Computed values

Task: estimate the B3LYP-D4/C-PCM result for the intermediate in the aqueous cleavage of the Ga-O bond of Ga(OH)2(H2O)-OZn(OH)(H2O)2 (a cluster model of an oxide of In, Ga, Zn or Sn, such as IGZO or ITO) by HF (3 further explicit waters, etchant at 1 mol/L, a path on which the metal first binds the new group; at this point: with the bond whole and a new group other than water on the metal).
Answer: Ga-O distance (bond to the leaving group) 1.871 Å, Ga-F distance (new bond) 1.827 Å and angle between the new bond and the bond to the leaving group 107 degrees

Task: estimate the B3LYP-D4/C-PCM result for Ga(OH)2(H2O)-OGa(OH)2(H2O) (Ga2O3 cluster model) + HF + H3O⁺ at TS1 of aqueous Ga-O bond cleavage (3 further explicit waters, etchant at 1 mol/L, its parts already together, a path on which the metal first binds the new group; at this point: Ga-F forms).
Answer: Ga-O distance (bond to the leaving group) 1.900 Å, magnitude of the imaginary frequency 68 cm-1, Ga-F distance (forming bond) 2.839 Å and angle between the forming bond and the bond to the leaving group 67 degrees

Task: estimate the B3LYP-D4/C-PCM result for TS2 for Ga–O cleavage in Ga(OH)F(H2O)-OGa(OH)2(H2O) (Ga2O3 cluster model) by F⁻ in water (3 further explicit waters, etchant at 1 mol/L, a path on which the metal first binds the new group; at this point: Ga-O breaks).
Answer: Ga-O distance (bond to the leaving group) 2.748 Å and magnitude of the imaginary frequency 49 cm-1

Q: What does ωB97X-D3(BJ) give for gaseous Ga(O2CH)3 (name: tris(formato)gallium)?
A: The Ga-O distance (center to ligand) is 2.017 Å, the smallest O-Ga-O angle is 65 degrees and the largest O-Ga-O angle is 158 degrees.

Task: estimate the B3LYP-D4/C-PCM result for the second transition state in the aqueous cleavage of the Ga-O bond of [Ga(OH)3-OSi(OH)3]⁻ (a cluster model of a silicate of Ga) by HCl (3 further explicit waters, etchant at 1 mol/L, its parts already together, a path on which the metal first binds the new group; at this point: Ga-O breaks and H transfer).
Answer: Ga-O distance (bond to the leaving group) 2.034 Å and magnitude of the imaginary frequency 464 cm-1

Task: estimate the ωB97X-D3(BJ) result for gaseous Ga(O2CH)2⁺ (singlet, cation of: bis(formato)gallium).
Answer: Ga-O distance (center to ligand) 1.916 Å, smallest O-Ga-O angle 69 degrees and largest O-Ga-O angle 133 degrees

Q: What does B3LYP-D4/C-PCM give for the third saddle point along the reaction path for Ga–O bond rupture by H3PO4 in water-solvated GaF2(H2O)-OGa(OH)2(H2O) (cluster model for Ga2O3) (3 further explicit waters, etchant at 1 mol/L, a path on which the metal first binds the new group; at this point: Ga-O breaks)?
A: The Ga-O distance (bond to the leaving group) is 2.923 Å and the magnitude of the imaginary frequency is 95 cm-1.

Task: estimate the B3LYP-D4/C-PCM result for the solute Ga(OH)2(H2O)-OZn(OH)(H2O)2 in liquid H2O (before any attack on the bond shown by the dash, its lowest tautomer has a proton moved).
Answer: Ga-O distance (bond to the leaving group) 1.907 Å

Q: What does B3LYP-D4/C-PCM give for the solute Ga(OH)2(H2O)-OSi(OH)3 in liquid H2O (before any attack on the bond shown by the dash)?
A: The Ga-O distance (bond to the leaving group) is 1.839 Å.

Q: What does ωB97X-D3(BJ) give for GaF3 + HCOOH → Ga(HCOO)F2 + HF (gas-phase protonolysis)?
A: The Ga-O distance (new bond in the first product) is 1.98 Å, the Ga-O Mayer bond order (new bond in the first product) is 1.19, the Hirshfeld charge on the Ga in the first product is 0.72 e, the H-F distance (new bond in the second product) is 0.93 Å and the H-F Mayer bond order (new bond in the second product) is 0.97.

Q: What does B3LYP-D4/C-PCM give for the second transition state in the aqueous cleavage of the Ga-O bond of Ga(OH)2(H2O)-OIn(OH)2(H2O) (a cluster model of an oxide of In, Ga, Zn or Sn, such as IGZO or ITO) by F⁻ (3 further explicit waters, etchant at 1 mol/L, a path on which the metal first binds the new group; at this point: Ga-O breaks)?
A: The Ga-O distance (bond to the leaving group) is 2.745 Å and the magnitude of the imaginary frequency is 63 cm-1.

Task: estimate the ωB97X-D3(BJ) result for gaseous GaOI⁺ (doublet, cation of: iodooxogallium).
Answer: Ga-O distance 1.761 Å, Ga-I distance 2.332 Å and I-Ga-O angle 180 degrees

Task: estimate the B3LYP-D4/C-PCM result for aqueous [Ga(OH)3-OSi(OH)3]⁻ (before any attack on the bond shown by the dash) (remark: continuum solvation is poor at so high a charge).
Answer: Ga-O distance (bond to the leaving group) 1.871 Å

Q: What does B3LYP-D4/C-PCM give for the second transition state in the aqueous cleavage of the Ga-O bond of Ga(OH)2(H2O)-OGa(OH)2(H2O) (a cluster model of Ga2O3) by H2O2 (keeping its O-O bond) (3 further explicit waters, etchant at 1 mol/L, a path on which the metal first binds the new group; at this point: 2 H transfers)?
A: The Ga-O distance (bond to the leaving group) is 1.887 Å and the magnitude of the imaginary frequency is 435 cm-1.

Q: What does PBE0-D3(BJ) give for gaseous Ga(OMe)3?
A: The Ga-O distance (centre to ligand) is 1.760 Å, the intrinsic atomic orbital charge on the central Ga is 1.27 e and the Bader charge on the central Ga is 1.88 e.

Task: estimate the B3LYP-D4/C-PCM result for the first transition state in the aqueous cleavage of the Ga-O bond of Ga(OH)2(H2O)-OGa(OH)2(H2O) (a cluster model of Ga2O3) by oxalic acid (3 further explicit waters, etchant at 1 mol/L, a path on which the metal first binds the new group; at this point: Ga-O forms).
Answer: Ga-O distance (bond to the leaving group) 1.899 Å, magnitude of the imaginary frequency 51 cm-1, Ga-O distance (forming bond) 3.230 Å and angle between the forming bond and the bond to the leaving group 79 degrees

Task: estimate the ωB97X-D3(BJ) result for gaseous Ga(acac)⁻ (doublet, anion of: (acetylacetonato)gallium).
Answer: Ga-O distance (center to ligand) 1.934 Å and O-Ga-O angle 95 degrees

Q: What does ωB97X-D3(BJ) give for the gas-phase protolysis Ga(CH3)3 + HCOOH → Ga(HCOO)(CH3)2 + CH4?
A: The Ga-O distance (new bond in the first product) is 2.05 Å, the Ga-O Mayer bond order (new bond in the first product) is 0.98, the Hirshfeld charge on the Ga in the first product is 0.54 e, the H-C distance (new bond in the second product) is 1.10 Å and the H-C Mayer bond order (new bond in the second product) is 1.00.

Task: estimate the B3LYP-D4/C-PCM result for the second intermediate in the aqueous cleavage of the Ga-O bond of Ga(OH)2(H2O)-OGa(OH)2(H2O) (a cluster model of Ga2O3) by two HF (3 further explicit waters, etchant at 1 mol/L, its parts already together, a path on which the metal first binds the new group; at this point: with the bond whole and a new group other than water on the metal).
Answer: Ga-O distance (bond to the leaving group) 1.986 Å

Q: What does B3LYP-D4/C-PCM give for the first transition state in the aqueous cleavage of the Ga-O bond of Ga(OH)2(H2O)-OIn(OH)2(H2O) (a cluster model of an oxide of In, Ga, Zn or Sn, such as IGZO or ITO) by HF2⁻ (3 further explicit waters, etchant at 1 mol/L, a path on which the metal first binds the new group; at this point: Ga-F forms)?
A: The Ga-O distance (bond to the leaving group) is 1.895 Å, the magnitude of the imaginary frequency is 100 cm-1, the Ga-F distance (forming bond) is 2.442 Å and the angle between the forming bond and the bond to the leaving group is 81 degrees.

Task: estimate the B3LYP-D4/C-PCM result for the intermediate that forms as H3PO4 cleaves the Ga–O bond of an aqueous Ga(OH)2(H2O)-OGa(OH)2(H2O) cluster representing Ga2O3 (3 further explicit waters, etchant at 1 mol/L, a path on which the metal first binds the new group; at this point: with the bond whole and a new group other than water on the metal).
Answer: Ga-O distance (bond to the leaving group) 1.988 Å

Task: estimate the B3LYP-D4/C-PCM result for the third transition state in the aqueous cleavage of the Ga-O bond of Ga(OH)2(H2O)-OGa(OH)2(H2O) (a cluster model of Ga2O3) by H2O2 (keeping its O-O bond) (3 further explicit waters, etchant at 1 mol/L, a path on which the metal first binds the new group; at this point: Ga-O breaks).
Answer: Ga-O distance (bond to the leaving group) 2.763 Å and magnitude of the imaginary frequency 83 cm-1

Task: estimate the ωB97X-D3(BJ) result for gaseous Ga(OiPr)2 (name: diisopropoxogallium).
Answer: Ga-O distance (center to ligand) 1.801 Å and O-Ga-O angle 110 degrees

Q: What does PBE0-D3(BJ) give for gaseous Ga(OAc)3?
A: The Ga-O distance (centre to ligand) is 2.004 Å, the intrinsic atomic orbital charge on the central Ga is 1.26 e and the Bader charge on the central Ga is 2.00 e.